Relaxed structures from a DFT study of W on Zn's site in MgZnO2 (Pmc21)

They can include metastable forms and reference structures, such as a clean host or a free molecule. Learned potentials proposed many of the starting structures, and made any amorphous part.

A periodic cell (Mg16O32WZn15, charge +2, net moment 2 μB), relaxed in DD-RSH-CAM with forces of up to 0.22 eV/Å left:
64
Lattice="-6.5291 5.614 5.1527 -6.5291 5.614 -5.1527 -6.5291 -5.614 5.1527" pbc="T T T"
Mg -6.548 4.567 -2.626
Mg -9.79 4.674 -2.56
O -8.174 3.753 -1.99
O -4.899 3.777 -1.985
O -9.8 6.533 -1.963
Mg -6.526 0.957 -0.006
Mg -3.272 0.957 -0.006
Zn -8.159 3.742 -0.007
Zn -4.899 3.739 0.013
Zn -11.428 3.777 0.049
Mg -13.048 6.582 0.003
Mg -9.807 6.582 0.002
Zn -11.427 9.342 -0.015
Mg -13.074 0.934 0.056
Mg -9.781 0.934 0.055
O -8.16 1.858 0.578
O -4.899 1.855 0.584
O -13.066 4.703 0.584
O -9.789 4.703 0.585
O -6.534 4.693 0.623
O -11.427 7.476 0.601
O -13.065 10.294 0.587
O -11.427 1.856 0.787
Mg -9.778 -1.047 2.527
Zn -14.808 1.915 2.526
Zn -8.047 1.915 2.526
Mg -13.118 4.732 2.528
Mg -9.737 4.732 2.528
Mg -6.536 -0.94 2.592
Zn -4.899 1.871 2.567
Mg -16.333 4.658 2.595
Mg -6.522 4.658 2.595
Zn -14.691 7.49 2.586
Zn -11.427 7.491 2.583
W -11.43 1.856 2.901
O -13.078 0.892 3.112
O -9.778 0.891 3.112
O -11.427 3.772 3.065
O -8.152 -1.861 3.162
O -4.898 -1.872 3.17
O -6.526 0.919 3.19
O -4.899 3.75 3.158
O -14.675 3.755 3.155
O -8.181 3.755 3.155
O -16.342 6.54 3.204
O -13.063 6.546 3.184
O -9.792 6.546 3.183
Zn -8.168 -1.872 5.146
O -11.427 1.863 5.078
Zn -14.683 3.738 5.148
Zn -8.172 3.738 5.148
Mg -13.131 0.898 5.165
Mg -9.723 0.898 5.165
Zn -11.428 3.833 5.222
O -8.166 -3.756 5.731
O -14.688 1.856 5.744
O -8.167 1.856 5.745
O -16.319 4.68 5.74
O -9.792 -0.922 5.776
O -13.058 4.697 5.766
O -9.798 4.697 5.766
Zn -14.693 1.876 7.738
Zn -11.427 1.871 7.994
O -13.042 0.926 8.357

A periodic cell (Mg16O32WZn15, charge +1, net moment 3 μB), relaxed in DD-RSH-CAM:
64
Lattice="-6.5291 5.614 5.1527 -6.5291 5.614 -5.1527 -6.5291 -5.614 5.1527" pbc="T T T"
Mg -9.793 4.678 -2.574
Mg -6.535 4.655 -2.567
O -4.92 3.722 -1.986
O -8.175 3.765 -1.991
O -9.809 6.534 -1.968
Mg -9.752 0.92 -0.061
Zn -11.425 3.834 -0.06
Mg -6.53 0.949 0.002
Mg -3.286 0.945 0
Zn -4.914 3.724 0.004
Zn -8.169 3.754 -0.005
Mg -9.8 6.585 -0.005
Zn -11.449 9.347 0.005
O -11.468 1.816 0.606
O -4.912 1.844 0.594
O -8.165 1.852 0.555
O -13.063 4.681 0.61
O -9.808 4.714 0.587
O -6.536 4.7 0.602
O -11.441 7.463 0.584
O -13.072 10.292 0.624
Zn -8.15 1.928 2.537
W -11.155 2.011 2.502
Mg -9.809 -1.06 2.58
Mg -6.567 -0.942 2.585
Zn -14.708 1.86 2.577
Zn -4.919 1.861 2.582
Mg -13.153 4.706 2.572
Mg -9.76 4.665 2.556
Mg -6.518 4.67 2.572
Zn -14.694 7.502 2.585
Zn -11.443 7.457 2.572
O -4.913 -1.86 3.138
O -13.022 0.943 3.146
O -16.344 6.525 3.146
O -8.168 -1.886 3.17
O -6.577 0.922 3.181
O -14.717 3.746 3.175
O -4.914 3.743 3.174
O -11.503 3.775 3.201
O -8.139 3.781 3.185
O -13.081 6.531 3.189
O -9.807 6.512 3.181
O -9.86 0.811 3.272
Mg -6.604 -4.72 5.144
Mg -13.07 0.944 5.131
Mg -6.545 0.954 5.149
Zn -8.175 -1.898 5.157
Zn -14.708 3.734 5.162
Zn -8.171 3.732 5.169
Mg -9.792 0.897 5.279
Zn -11.456 3.773 5.28
O -8.18 -3.774 5.742
O -8.174 1.844 5.749
O -14.69 1.853 5.738
O -11.431 1.86 5.702
O -9.8 -0.964 5.784
O -16.342 4.706 5.774
O -13.089 4.702 5.774
O -9.809 4.691 5.762
Mg -9.821 -0.984 7.742
Zn -14.698 1.842 7.728
Zn -11.452 1.863 7.714
O -13.056 0.917 8.344

A periodic cell (Mg16O32WZn15, net moment 2 μB), relaxed in DD-RSH-CAM with forces of up to 0.18 eV/Å left:
64
Lattice="-6.5291 5.614 5.1527 -6.5291 5.614 -5.1527 -6.5291 -5.614 5.1527" pbc="T T T"
Mg -6.52 4.65 -2.577
O -4.957 3.606 -2.014
O -8.178 3.803 -2.032
O -9.828 6.557 -1.997
Mg -6.48 0.938 -0.047
Mg -3.264 0.941 -0.032
Mg -13.061 0.961 0.04
Zn -4.869 3.738 -0.014
Zn -11.43 3.846 -0.007
Zn -8.125 3.807 -0.046
Mg -9.802 6.586 -0.033
Zn -11.46 9.347 0.001
Mg -9.746 0.995 0.057
O -8.063 1.917 0.388
O -13.098 4.73 0.549
O -11.458 7.449 0.535
O -4.877 1.846 0.572
O -9.773 4.73 0.567
O -6.483 4.74 0.58
O -13.051 10.327 0.622
O -11.452 1.966 0.702
Zn -8.328 2.001 2.433
Mg -9.849 -1.145 2.535
Mg -3.279 -0.916 2.543
Zn -14.732 1.878 2.549
Mg -13.093 4.635 2.505
Mg -9.732 4.628 2.53
Zn -11.45 7.378 2.523
Mg -6.578 -0.897 2.565
Zn -4.963 1.874 2.557
Mg -6.465 4.724 2.559
W -11.076 1.711 2.694
Mg -16.321 4.639 2.697
Zn -14.669 7.503 2.651
O -11.438 3.681 3.031
O -13.062 0.965 3.136
O -6.657 0.988 3.113
O -13.063 6.458 3.147
O -8.178 -1.884 3.151
O -4.922 -1.786 3.168
O -14.673 3.737 3.187
O -4.905 3.746 3.184
O -8.064 3.873 3.169
O -9.794 6.494 3.152
O -16.349 6.555 3.201
O -10.369 0.378 3.653
Zn -8.19 -1.876 5.149
Mg -13.054 0.977 5.139
Mg -6.597 0.986 5.088
Zn -8.153 3.741 5.131
Zn -11.426 3.753 5.149
Zn -14.672 3.742 5.163
Mg -9.827 0.883 5.468
O -8.172 -3.764 5.72
O -14.694 1.856 5.739
O -16.33 4.687 5.736
O -13.043 4.693 5.741
O -9.808 4.689 5.72
O -11.459 1.906 5.803
O -8.192 1.869 5.79
O -9.781 -1.006 5.911
Zn -14.678 1.828 7.735
Zn -11.445 1.941 7.791
O -13.029 0.957 8.384

A periodic cell (Mg16O32WZn15, charge +1, net moment 1 μB), relaxed in DD-RSH-CAM with forces of up to 0.31 eV/Å left:
64
Lattice="-6.5291 5.614 5.1527 -6.5291 5.614 -5.1527 -6.5291 -5.614 5.1527" pbc="T T T"
Mg -6.52 4.643 -2.559
O -4.962 3.609 -1.99
O -8.178 3.776 -2.024
O -9.833 6.546 -1.978
Zn -11.415 3.898 -0.072
Mg -9.69 0.941 -0.02
Mg -6.485 0.949 -0.037
Mg -3.265 0.957 -0.014
Zn -4.896 3.717 -0.001
Zn -8.119 3.794 -0.047
Mg -9.795 6.588 -0.019
Zn -11.445 9.34 0
O -8.079 1.903 0.427
O -11.455 7.442 0.544
O -4.884 1.837 0.594
O -13.064 4.695 0.574
O -9.782 4.712 0.587
O -6.496 4.734 0.591
O -13.042 10.301 0.637
O -11.419 1.853 0.717
Zn -8.288 2.049 2.436
Mg -13.132 4.658 2.527
Mg -9.668 4.692 2.547
Zn -11.452 7.394 2.529
Mg -9.869 -1.148 2.576
Mg -6.599 -0.892 2.568
Mg -3.256 -0.913 2.556
Zn -14.73 1.861 2.569
W -11.113 1.89 2.583
Zn -4.965 1.871 2.576
Mg -16.322 4.626 2.632
Mg -6.45 4.721 2.564
Zn -14.677 7.494 2.606
O -4.921 -1.805 3.137
O -13.057 0.948 3.128
O -6.677 0.981 3.133
O -11.414 3.655 3.087
O -8.183 -1.869 3.165
O -14.685 3.735 3.189
O -4.889 3.748 3.184
O -8.05 3.886 3.191
O -16.342 6.535 3.173
O -13.066 6.466 3.153
O -9.792 6.518 3.167
O -10.463 0.493 3.511
Mg -13.056 0.963 5.119
Mg -6.592 0.977 5.104
Mg -6.578 -4.708 5.18
Zn -8.179 -1.892 5.152
Zn -14.694 3.736 5.171
Zn -8.142 3.734 5.152
Zn -11.427 3.777 5.326
Mg -9.841 0.874 5.37
O -8.164 -3.766 5.736
O -14.688 1.855 5.745
O -13.064 4.702 5.748
O -9.791 4.701 5.737
O -9.785 -0.993 5.839
O -8.21 1.847 5.754
O -11.451 1.897 5.764
O -16.334 4.706 5.784
Zn -14.67 1.849 7.736
Zn -11.435 1.905 7.76
O -13.023 0.959 8.385

A periodic cell (Mg16O32WZn15, charge +4), relaxed in r2SCAN with forces of up to 0.32 eV/Å left:
64
Lattice="-6.5291 5.614 5.1527 -6.5291 5.614 -5.1527 -6.5291 -5.614 5.1527" pbc="T T T"
Mg -6.541 4.495 -2.624
Mg -9.755 4.681 -2.589
O -8.181 3.742 -1.977
O -4.898 3.762 -1.952
O -9.8 6.515 -1.938
Zn -11.428 4.061 -0.096
Mg -9.724 0.893 0.021
Mg -6.515 0.97 -0.018
Mg -3.281 0.971 -0.018
Zn -8.145 3.743 -0.013
Zn -4.9 3.713 0.034
Mg -13.069 6.615 0.024
Mg -9.787 6.615 0.024
Zn -11.43 9.326 -0.015
O -4.898 1.844 0.613
O -8.164 1.861 0.591
O -13.075 4.701 0.584
O -9.78 4.701 0.585
O -6.528 4.689 0.624
O -11.428 7.47 0.615
O -13.059 10.288 0.599
O -11.428 1.729 0.977
Mg -9.785 -1.119 2.529
Zn -14.933 1.98 2.499
Zn -7.921 1.98 2.498
Mg -13.142 4.739 2.527
Mg -9.712 4.738 2.528
Mg -6.57 -0.932 2.563
Zn -4.898 1.861 2.585
Mg -16.346 4.649 2.596
Mg -6.508 4.649 2.597
Zn -14.688 7.489 2.588
Zn -11.427 7.487 2.586
W -11.427 1.822 2.837
O -11.428 3.651 2.957
O -4.898 -1.845 3.115
O -13.006 0.921 3.086
O -9.847 0.92 3.086
O -8.144 -1.871 3.174
O -6.525 0.902 3.214
O -4.898 3.733 3.171
O -14.675 3.758 3.168
O -8.178 3.758 3.168
O -16.347 6.542 3.198
O -13.062 6.545 3.178
O -9.792 6.545 3.177
O -11.428 1.894 4.934
Zn -8.181 -1.871 5.138
Mg -6.602 -4.72 5.174
Mg -13.125 0.9 5.214
Mg -9.731 0.899 5.214
Zn -14.698 3.738 5.152
Zn -8.158 3.738 5.152
Zn -11.428 3.829 5.365
O -8.162 -3.753 5.743
O -13.065 4.694 5.736
O -9.79 4.694 5.736
O -9.799 -0.927 5.776
O -14.668 1.874 5.756
O -8.188 1.873 5.756
O -16.328 4.674 5.751
Zn -14.696 1.876 7.741
Zn -11.427 1.886 8.072
O -13.037 0.928 8.351
